First-principles data

Formula & Space group & System & Theory & Remark & Maximum stable charge state [e] & Minimum stable charge q_min [e] \\
\hline
h-BN & P63/mmc & interstitial Fe & HSE06 hybrid DFT & a lower state may be missing; this method missed its lab check & 2 & 0.00 \\